First-principles data

WC run on trigonal cadmium copper sulfide CdCu3S4 (space group P3m1) finished: DOS near E_F (about ±0.2 eV) = 0.660 states/eV per atom